DFT results

HISS predicts that a N_Si substituent at a Si dangling-bond site with three C back-bonds near the Al2O3/4H-SiC(0001) interface (0.9 Å into the 4H-SiC from interface 1, the Si face, (0001), of 4H-SiC against Al2O3) (remark: one site in one model; the same calculation in HSE06 missed its lab check) has a (+1/0) charge transition level above the VBM of 4H-SiC of 1.14 eV and a (0/-1) charge transition level above the VBM of 4H-SiC of 3.59 eV.
HSE06 on r2SCAN geometries predicts that an O atom (of a hydroxyl; neighbours Ga at 1.88 Å (which has 4 O), Zn at 2.02 Å (4 O); H at 0.980 Å; 0.98 Å from the defect) at interstitial H (charge +1; as a hydroxyl; nearest metals Ga at 2.4 Å, Zn at 2.4 Å, Ga at 2.6 Å, Ga at 3.1 Å and Ga at 3.3 Å) in a-Ga-Zn-O (cation ratio Ga:Zn = 2:1) (remark: such values missed their lab check; a learned potential made the glass) has a C_Q (e²qQ/h) of ¹⁷O of -5.89 MHz and an electric field gradient asymmetry parameter of 0.89.